First-principles data

With GGA-PBE, we obtain for Pb2CaCl6 (I4/mmm) a volume of 30.6 Å³/atom.
With DFT-LDA, we obtain for NaSb2NbO6 (P4mm, tetragonal) a formation energy of -1.93 eV/atom.